Simulation summary

[DFT (r2SCAN)] L21 TiMn2Al, indium dopant on an aluminum site, substituted fraction x = 1/8 (remark: doubtful): DOS within ~0.4 eV of EF = 0.778 states/eV per atom, spin polarization near EF = -28.91 %, total spin moment per cell = 37.02 μ_B, highest spin magnetic moment among all atomic sites = 3.263 μ_B
[DFT-PBEsol] LaCu2GeSi (space group I4mm), neutral copper-on-silicon antisite, 25-atom supercell: DOS within ~0.4 eV of EF = 0.353 states/eV per atom
[hybrid DFT (HSE06)] Ti2MoAl5 intermetallic (space group P4/mmm), neutral titanium-on-aluminum antisite (next to 8 Al and 4 Mo), 32-atom supercell: DOS within ~0.4 eV of EF = 0.398 states/eV per atom
[hybrid DFT (HSE06)] CeCo3B2 (space group P6/mmm), Al substituting for Co, 1 in 18: DOS within ~0.4 eV of EF = 0.338 states/eV per atom
[AM05] BaAuIn2Ge (barium gold indium germanide) (space group I4mm): DOS within ~0.4 eV of EF = 0.360 states/eV per atom
[r2SCAN+SOC] beta-NiMn: DOS within ~0.4 eV of EF = 0.470 states/eV per atom, highest spin magnetic moment among all atomic sites = 3.833 μ_B, maximum absolute m_orb over all atomic sites = 0.047 μ_B
[LAK] MgTaRu2 (space group Fm-3m), Hf substituting for Ta, 25% Hf (remark: doubtful: differences from other cells or methods may come from unequal k-meshes, smearings or other settings): DOS within ~0.4 eV of EF = 0.788 states/eV per atom
[DFT (r2SCAN)] ordered Ta0.75Nb0.25Pt2 (space group Immm): DOS within ~0.4 eV of EF = 0.377 states/eV per atom
[vdW-DF-C09] MgIrCuAl intermetallic (space group F-43m) (remark: doubtful: the k-mesh, or the interpolation on it, may be too coarse): DOS within ~0.4 eV of EF = 0.370 states/eV per atom
[r2SCAN+rVV10] Ti4Ni4Ge3Si5 (space group Pm), cobalt dopant on a nickel site (site 1 of 4), substituted fraction x = 1/8: DOS within ~0.4 eV of EF = 0.600 states/eV per atom
[HSE12s] Zr8Ge2C3N3 (space group P-3m1), neutral germanium vacancy, 48-atom supercell: DOS within ~0.4 eV of EF = 0.280 states/eV per atom
[r2SCAN+SOC] ThHg3 (space group P63/mmc), Au substituting for Hg, 1 in 18: DOS within ~0.4 eV of EF = 0.573 states/eV per atom